First-principles data

1. baddeleyite-type hafnium oxide, vanadium-on-Hf substitution, charge state -2, total spin 3/2, approximate point group C1: HSE06 net spin on all the Hf atoms 0.05 electrons, net spin on all the O atoms 0.25 electrons, net spin on all the V atoms 2.70 electrons
2. ordered Hf0.5Zr0.5O2 [Pc, no. 7], Y-Ta pair (YZr–TaHf), ferroelectric orthorhombic phase with alternating (001) planes of Hf and Zr, q = -1, S = 1/2, near-C1 symmetry: DD-PBE0 on HSE06 geometries net spin on all the Hf atoms 0.01 electrons, net spin on all the O atoms 0.23 electrons, net spin on all the Ta atoms 0.68 electrons, net spin on all the Y atoms 0.00 electrons, net spin on all the Zr atoms 0.08 electrons